Task: estimate the hybrid DFT (HSE06) result for a (11-20) thin film of HfN (thickness: approx. 8 Å).
Answer: electron work function 3.7 eV